crystal	system	functional	shortest Ag-Cu distance from the solute [Å]	Bader charge of the Ag solute [e]	Voronoi volume of the Ag solute [Å³]
Ag at the Σ11 (113)[1-10] symmetric tilt grain boundary in fcc Cu	most stable site, one solute atom per 0.85 nm²	r²SCAN	2.60	-0.15	13.0